4H-SiC (P63mc), Pd on C's site, 4H polytype, hexagonal (h) C site, charge +2, no free-carrier scattering, 1e20 defects/cm³, averaged over directions / PBEsol (partly with r²SCAN force constants) + T-matrix and Boltzmann transport (remark: the same calculation in r2SCAN missed its lab check on dopants that give free carriers; the defect's scattering is probably a little low; from a small supercell, whose images affect the defect strongly) / reduction of the lattice thermal conductivity at 300 K 65 % / added thermal resistivity at 300 K 4.3 m K/kW